Simulation summary

Cl1 Nb1 O4 (P21) was studied in r2SCAN+rVV10, where its lowest optical vibration equals 62 cm⁻¹, its highest vibration at Γ, with the longitudinal shift equals 923 cm⁻¹, its total width of the hyperbolic ranges equals 603 cm⁻¹ and its lowest polar vibration equals 92 cm⁻¹.
Within r2SCAN+rVV10, averaged at 300 K, As2 Ba2 Cd1 (Cmc21) is found to have a mean hole mass of 0.47 mₑ.
Li4 Mg1 P2 (R3m) was studied in r2SCAN meta-GGA, where its bulk modulus equals 49 GPa.
Au1 Cl3 Rb1 (Pm-3m) was studied in r2SCAN+rVV10, where its density equals 4.98 g/cm³, its energy above competing phases equals 33 meV/atom, its cohesive energy equals 2.94 eV/atom and its states at Fermi level equals 0.17 per eV per atom.
NbTe2Se (P21/m) was studied in r2SCAN+rVV10 (remark: the magnetic order is undecided), where its net magnetic moment equals 0.0 μB per atom.
Sr2Cd2I (P63/mmc) was studied in DFT (PBEsol), where its resistivity at 300 K equals 35 μΩ cm.
Cl3 Cu1 Zn1 (R-3c) was studied in r2SCAN+rVV10, where its volume equals 19 Å³ per atom.
Within r2SCAN meta-GGA, beryllium arsenide (P42/nmc) is found to have a density of 3.97 g/cm³ and a cohesive energy of 3.59 eV/atom.